Calculated properties

Q: What does LDA give for Zr3Mn2Zn (P4/mmm)?
A: The electronic DOS in a window of about ±0.2 eV centered on the Fermi energy is 1.060 states/eV per atom.

Task: estimate the HISS result for the La$_3$Pt$_2$CuIn$_3$(10$\bar{1}$0) surface (P$\bar{6}$2m, #189) (6.7 Å film) (remark: doubtful).
Answer: electronic DOS in a window of about ±0.2 eV centered on the Fermi energy 0.469 states/eV per atom

Task: estimate the r2SCAN result for the RuNi$_8$(1 0 1) surface (I4/mmm, #139) (12.7 Å film).
Answer: electronic DOS in a window of about ±0.2 eV centered on the Fermi energy 0.923 states/eV per atom, spin polarization ratio near the Fermi energy -64.35 % and largest on-site spin moment 1.720 μB

Q: What does LDA give for the Sc$_2$ZrIn(1 0 0) surface (I4/mmm, #139) (6.6 Å film)?
A: The electronic DOS in a window of about ±0.2 eV centered on the Fermi energy is 1.795 states/eV per atom.

Task: estimate the HSE06 result for the Co$_6$GaAl$_5$(0 1 0) surface (Cmmm, #65) (12.0 Å film).
Answer: electronic DOS in a window of about ±0.2 eV centered on the Fermi energy 0.278 states/eV per atom

Task: estimate the optPBE-vdW result for the La$_3$RhAl$_3$Sn$_2$(10$\bar{1}$0) surface (P$\bar{6}$2m, #189) (19.3 Å film).
Answer: electronic DOS in a window of about ±0.2 eV centered on the Fermi energy 0.525 states/eV per atom

Q: What does HSE06 give for the Mg$_8$Pt$_2$Bi$_3$(1 0 0) surface (Cmmm, #65) (13.4 Å film)?
A: The electronic DOS in a window of about ±0.2 eV centered on the Fermi energy is 0.266 states/eV per atom.

Task: estimate the r2SCAN result for the orthorhombic nickel diselenide(0 0 1) surface (9.1 Å film).
Answer: electronic DOS in a window of about ±0.2 eV centered on the Fermi energy 0.712 states/eV per atom

Q: What does r2SCAN give for the AgIn$_3$(11$\bar{2}$0) surface (P$\bar{6}$m2, #187) (9.7 Å film) (remark: doubtful)?
A: The electronic DOS in a window of about ±0.2 eV centered on the Fermi energy is 0.297 states/eV per atom.

Task: estimate the rMS-RPBEl result for MgPd$_5$Ag$_4$ (P4/mmm, #123).
Answer: electronic DOS in a window of about ±0.2 eV centered on the Fermi energy 0.291 states/eV per atom

Task: estimate the HSE03 result for the (010) surface of V9Cu (Cmmm) (5.9 Å film).
Answer: electronic DOS in a window of about ±0.2 eV centered on the Fermi energy 1.056 states/eV per atom

Task: estimate the HSE06 result for the W$_2$Cr(1 1 0) surface (I4/mmm, #139) (10.8 Å film).
Answer: electronic DOS in a window of about ±0.2 eV centered on the Fermi energy 0.553 states/eV per atom

Task: estimate the HSE06 result for Ni$_2$As (Fm$\bar{3}$m, #225).
Answer: electronic DOS in a window of about ±0.2 eV centered on the Fermi energy 0.595 states/eV per atom and mean Fermi speed 6.462 10⁵ m/s

Task: estimate the SOGGA result for the alpha-tungsten diphosphide(0 1 0) surface (4.7 Å film).
Answer: electronic DOS in a window of about ±0.2 eV centered on the Fermi energy 0.583 states/eV per atom

Task: estimate the HSE06 result for a (110) film of W2IrRh (about 8 Å thick, with Co for the outermost Rh).
Answer: electronic DOS in a window of about ±0.2 eV centered on the Fermi energy 0.495 states/eV per atom and spin polarization ratio near the Fermi energy -1.63 %

Task: estimate the PBEsol+SOC result for MnRuIrGe (F$\bar{4}$3m, #216).
Answer: electronic DOS in a window of about ±0.2 eV centered on the Fermi energy 0.601 states/eV per atom, largest on-site spin moment 3.328 μB and max. abs. orbital moment on a single atom 0.061 μB